formula & system & functional & remark & q$_{Bader}$(H) [e] & approx. partial volume V_H [Å³] & largest displacement of any host atom (here W) [Å] \\
\hline
an extra H atom in amorphous W4N & in one cell, at the most stable site, with nearby atoms W 1.88, W 1.94, W 1.96 Å away & DFT-r2SCAN & a learned potential made the glass & -0.47 & 1.2 & 0.07 \\